Simulation summary

- NbCo (Pm-3m, cubic), +1% uniaxial strain along [111]: DFT (PBEsol) net moment 0.00 μB/atom
- Ti2Co3Ag (R-3m): DFT (PBE) net moment 0.39 μB/atom